TiGeO₄, slab cut parallel to the (100) plane, about 9 Å thick, orientation given in the ordered crystal's axes, with hafnium in place of the outermost titanium by TM -> electron affinity 3.7 eV